Calculated properties

| crystal | symmetry | system | theory | result |
|---|---|---|---|---|
| ilmenite-type CuVO3(10-17) surface | R-3, #148 | - | r2SCAN | surface energy per unit area 0.62 J/m2 |
| tetragonal Ag1 Mo1 Si2 | P4/nmm, #129 | - | r2SCAN | crystallographic density D_x 7.47 g/cm³; energy above the convex hull of competing phases 50 meV/atom; cohesion energy 4.76 eV/atom; density of states at the Fermi energy 0.17 per eV per atom |
| monoclinic Au1 In1 Mo1 S4 | P2, #3 | - | PET-MAD, harmonic, on a structure that the potential relaxed and DFT didn't | MLIP-predicted lowest ω_opt(Γ) (< 0 if imaginary) 4 1/cm; ML-potential frequency of the top Gamma-point phonon excluding the LO shift 444 1/cm; lowest phonon frequency at cell-doubling wavevectors from a machine-learning potential (negative if imaginary) 2 1/cm; MLIP minimum phonon frequency ω_min (negative if imaginary, otherwise 0) 0 1/cm; MLIP maximum phonon frequency 444 1/cm; average phonon frequency from a machine-learning interatomic potential 216 1/cm |
| triclinic Ag3 Ge1 O5 Sc1 | P-1, #2 | - | r2SCAN | crystallographic density D_x 6.24 g/cm³; energy above the convex hull of competing phases 20 meV/atom; cohesion energy 4.65 eV/atom |
| TiV3S4 | P-3m1 | - | r2SCAN | volume 15.8 Å3/atom |
| cubic As1 Hf1 | Fm-3m, #225 | spin polarisation off | r²SCAN+rVV10 | crystallographic density D_x 10.80 g/cm³; cohesion energy 5.95 eV/atom; density of states at the Fermi energy 0.439 per eV per atom |
| FeAlGe2 | Cmmm | - | r2SCAN | heat of formation -0.03 eV/atom |
| SrLaNbO5 | Pna21 | no spin | r2SCAN | crystallographic density D_x 5.81 g/cm³; cohesion energy 6.63 eV/atom |